DFT results

Ge₂ZrF₈ (C2/m, #12), uniaxially strained by -0.5% along [010]; r2SCAN+rVV10; volume: 14.8 A^3/atom
Zr₅N₄ (R3̄m, #166), 10 GPa; PET-OMat-S (machine-learned potential); volume: 12.9 A^3/atom
CBr3F (Pnma), at 6 GPa; TASK; directionally averaged hole effective mass (harmonic mean): 1.705 m_0
NaCrSe₂ (R3̄m, #166); DFT (r2SCAN); highest spin magnetic moment among all atomic sites: 2.932 μ_B; vs lab value: ordered moment 2.3 μB (for Cr, neutron diffraction)